Calculated properties

Calculations on the point defect Cd$_{Sb}$ in stibnite antimony sulfide (4c site, 6-fold coordinated by sulfur, average site–S distance 2.84 Å) with r2SCAN+rVV10 yield a nearest-neighbour Cd–S distance, charge state +1 of 2.56 Å, a Δr(Cd) from the lattice site, q = +1 of 0.87 Å, a nearest-neighbour Cd–S distance, charge state -1 of 2.56 Å and a Δr(Cd) from the lattice site, q = -1 of 0.53 Å.